- BiO2 [C2/c], +3% uniaxial strain along [001], other dimensions held: PBEsol minimum optical phonon frequency ω_min at the Γ point (imaginary modes negative) 47.29 cm⁻¹, orientationally averaged electronic relative permittivity εr,∞ 7.564, long-wavelength refractive index n∞ averaged over polarisation directions 2.750
- NiAs-type ScTe, +1% uniaxial strain along [1-100]: r2SCAN minimum optical phonon frequency ω_min at the Γ point (imaginary modes negative) 118.8 cm⁻¹
- Sn2CGe [No. 186]: LDA minimum optical phonon frequency ω_min at the Γ point (imaginary modes negative) 40.20 cm⁻¹
- Zr2N2Te [No. 194], -2% biaxial strain in the (0001) plane: HSE06 minimum optical phonon frequency ω_min at the Γ point (imaginary modes negative) 69.60 cm⁻¹